Computed values

Q: What does RPBE//rev-vdW-DF2 give for the reaction SiHCl3* → SiCl3* + H* on Si-terminated tetragonal WSi2(112) precovered with 4.0 N(CH3)2 per nm² (1.24 nm² cell) (remark: the barrier may be too low, as DFT didn't follow the whole path)?
A: The transition-state energy relative to the gas-phase reactant is 1.55 eV.

Task: estimate the DD-PBE0 + transition-state theory with r²SCAN prefactors result for a V_O filled by one H in amorphous Sn-Zn-O, Sn:Zn = 1:1 (per-site values, averaged) (remark: a learned potential made the glass; not checked against measurements; in r2SCAN it would probably ionise first at some sites).
Answer: log10 rate constant (s⁻¹) at 100 °C for transfer of H from metal to oxygen forming OH, lowest-barrier path, charge state +1 1.4, log10 rate constant (s⁻¹) at 250 °C for transfer of H from metal to oxygen forming OH, lowest-barrier path, charge state +1 4.8 and log10 rate constant (s⁻¹) at 400 °C for transfer of H from metal to oxygen forming OH, lowest-barrier path, charge state +1 6.7